First-principles data

triclinic C12H36Cl12O6S6Tc3 (space group P-1) by DFT (LDA) → net magnetization 0.12 Bohr magnetons per atom
NiGaF5 (space group Immm), on the lattice of ZnGaF5 by DFT-PBEsol → net magnetization 0.29 Bohr magnetons per atom
monoclinic Cl6 K1 Na1 Pu1 (space group Cm), biaxially strained by +3% in the (001) plane, cell otherwise fixed by DFT-PBEsol → net magnetization 0.44 Bohr magnetons per atom
tetragonal Cr1 In1 Pt2 (space group P4/mmm), (001) in-plane biaxial strain of -2.4% by MN15-L → net magnetization 0.00 Bohr magnetons per atom
tetragonal Fe2 Pt1 Rh5 (space group I4/mmm), (001) in-plane biaxial strain of -1.5% by DFT-PBEsol → net magnetization 0.93 Bohr magnetons per atom
rhombohedral Na1 Tb1 Te2 (space group R-3m) by PBE0-1/3 → net magnetization 1.50 Bohr magnetons per atom
cubic Ir3 Mn4 Rh4 Ru1 Si4 (space group P-43m) by DFT (r2SCAN) → net magnetization 1.19 Bohr magnetons per atom
monoclinic Nb1 O8 Ti2 V1 (space group P2/m) by r2SCAN-L → net magnetization 0.17 Bohr magnetons per atom